Calculated properties

Calculations on the transformation of H$_2$SO$_4$ + Si(OH)$_3$(OSiF$_3$) into SiF$_3$(OS(O)$_2$(OH)) + Si(OH)$_4$ with H2O as the solvent (in pure water, 1 M undissociated molecules, continuum solvation only) with ωB97M-V/SMD//B3LYP-D4 (remark: checked against only a few measurements) yield a Gibbs free energy change for the reaction at 25 °C of 48.9 kJ mol⁻¹ and an electronic reaction energy of 50.0 kJ mol⁻¹.